First-principles data

crystal & symmetry & case & theory & remark & net spin magnetization summed over all S sites [electrons] & net spin magnetization summed over all Si sites [electrons] & net spin magnetization summed over all Zn sites [electrons] \\
\hline
diamond cubic silicon & Fd-3m, #227 & $\mathrm{Zn_{Si}}$–$\mathrm{S_{Si}}$ center, q = +1, S = 1/2, approximate Cs symmetry & PBEsol on HSE06 geometries & probably depends on the cell's size & 0.01 & 0.92 & 0.07 \\